When Ag2HgSiTe4 (I-4) is calculated with r2SCAN+rVV10 with independent particles and HSE06's gap, at long wavelengths, the long-wavelength birefringence in the independent-particle approximation is 0.004 and the index of refraction n(λ → ∞) at the independent-particle level is 3.15.

When CaAl2Si2-type BaMg2As2 (P-3m1) is calculated with r2SCAN with independent particles and HSE06's gap, at long wavelengths, the long-wavelength birefringence in the independent-particle approximation is 0.064 and the index of refraction n(λ → ∞) at the independent-particle level is 2.81.